Simulation summary

Task: estimate the r2SCAN meta-GGA result for CaCdPF [P4/nmm, #129].
Answer: formation enthalpy -1.94 eV atom⁻¹

Q: What does DFT (PBEsol) give for Nb2TiVSi4 [Pmm2, #25]?
A: The formation enthalpy is -0.44 eV atom⁻¹.

Q: What does DFT (PBEsol) give for RuCoNiSi6 [I4mm, #107]?
A: The formation enthalpy is -0.46 eV atom⁻¹.

Q: What does DFT (PBE) give for In2GaP3 [Imm2]?
A: The formation enthalpy is -0.33 eV atom⁻¹.

Q: What does PET-OMAD-S (machine-learned potential) give for CaLiAs [P-62m]?
A: The formation enthalpy is -1.08 eV atom⁻¹.

Q: What does r2SCAN+rVV10 give for HfTe2 [P-3m1, #164] (remark: doubtful: it includes the strain energy of another functional's geometry)?
A: The formation enthalpy is -0.96 eV atom⁻¹.

Task: estimate the PBE+D3 result for Al4Sb3Bi [Cm] (remark: doubtful: it includes the strain energy of another functional's geometry).
Answer: formation enthalpy -0.09 eV atom⁻¹

Q: What does DFT-LDA give for ordered In0.75Ga0.25Te [P3m1, #156] (remark: doubtful: it includes the strain energy of another functional's geometry)?
A: The formation enthalpy is -0.27 eV atom⁻¹.

Task: estimate the PET-OMat-S (machine-learned potential) result for Au4InBi [R3, #146].
Answer: formation enthalpy -0.08 eV atom⁻¹

Q: What does AM05 give for GeC [R3m, #160] (remark: doubtful: it includes the strain energy of another functional's geometry)?
A: The formation enthalpy is 0.39 eV atom⁻¹.

Task: estimate the PET-OMat-S (machine-learned potential) result for PtAg3CuAl3 [P4mm].
Answer: formation enthalpy -0.19 eV atom⁻¹

Task: estimate the r2SCAN meta-GGA result for WTiO4 [Cmmm, #65] (remark: doubtful: it includes the strain energy of another functional's geometry).
Answer: formation enthalpy -2.62 eV atom⁻¹

Q: What does DFT (PBE) give for ferruccite (NaBF4) [Cmcm, #63]?
A: The formation enthalpy is -2.94 eV atom⁻¹.
Experimentally, it has a formation enthalpy of -1843.5 kJ/mol (298 K).

Q: What does DFT (PBE) give for Y3CdAlS7 [P63, #173] (remark: doubtful: it includes the strain energy of another functional's geometry)?
A: The formation enthalpy is -1.63 eV atom⁻¹.

Q: What does MACE-MPA-0 (machine-learned potential) give for Bi2Te3 [R-3m, #166] (remark: doubtful: it includes the strain energy of another functional's geometry)?
A: The formation enthalpy is -0.27 eV atom⁻¹.
Experimentally, it has a formation enthalpy of -77.4 kJ/mol (298 K).

Task: estimate the DFT (PBEsol) result for BeReN2 [P63/mmc, #194].
Answer: formation enthalpy -0.23 eV atom⁻¹

Task: estimate the DFT (PBE) result for Hf3As2S3 [P-62m, #189] (remark: doubtful: it includes the strain energy of another functional's geometry).
Answer: formation enthalpy -1.14 eV atom⁻¹

Task: estimate the PET-OMAD-S+D3(BJ) (machine-learned potential) result for ordered GaTe0.25Se0.75 [P3m1, #156].
Answer: formation enthalpy -0.43 eV atom⁻¹

Q: What does SevenNet-0 (machine-learned potential) give for PbSrHf2O6 [P4mm, #99]?
A: The formation enthalpy is -2.99 eV atom⁻¹.

Task: estimate the PET-MAD-S 1.6 (machine-learned potential) result for Zn6S5Se [P3m1, #156].
Answer: formation enthalpy -0.99 eV atom⁻¹

Task: estimate the r2SCAN+rVV10 result for PbSc2Te4 [R-3m, #166].
Answer: formation enthalpy -1.11 eV atom⁻¹

Q: What does PBE+U give for AgFeMnO4 [Pnma]?
A: The formation enthalpy is -1.30 eV atom⁻¹.

Q: What does DFT-LDA give for Ag5Al3Sb4 [Pmm2]?
A: The formation enthalpy is 0.12 eV atom⁻¹.

Q: What does DFT (PBE) give for Hf2Nb [P-3m1, #164]?
A: The formation enthalpy is 0.15 eV atom⁻¹.

Task: estimate the DFT (PBEsol) result for Rb3Lu2P3 [R-3m, #166].
Answer: formation enthalpy -0.41 eV atom⁻¹

Q: What does SevenNet-l3i5 (machine-learned potential) give for MnFe3 [Cmmm, #65]?
A: The formation enthalpy is 0.02 eV atom⁻¹.

Task: estimate the SCAN result for ordered HgS0.6Se0.2Te0.2 [Imm2, #44] (remark: doubtful: it includes the strain energy of another functional's geometry).
Answer: formation enthalpy -0.15 eV atom⁻¹

Q: What does MACE-MPA-0 (machine-learned potential) give for Sc12MnCoTe4 [P-62m, #189]?
A: The formation enthalpy is -0.65 eV atom⁻¹.

Task: estimate the DFT (PBEsol) result for InAlN2 [P4/mmm].
Answer: formation enthalpy -0.32 eV atom⁻¹

Task: estimate the DFT (PBEsol) result for ordered Mg0.5Cd0.25Zn0.25O [R-3m, #166].
Answer: formation enthalpy -1.99 eV atom⁻¹

Task: estimate the DFT (PBE) result for ordered Zr0.5Ti0.5O2 [P-4m2, #115] (remark: doubtful: it includes the strain energy of another functional's geometry).
Answer: formation enthalpy -3.10 eV atom⁻¹
As measured, ZrTiO4 (Pbcn) has a formation enthalpy of -2024.1 kJ/mol (298 K).

Task: estimate the r2SCAN meta-GGA result for WReTe4 [P-6m2, #187] (remark: doubtful: it includes the strain energy of another functional's geometry).
Answer: formation enthalpy 0.03 eV atom⁻¹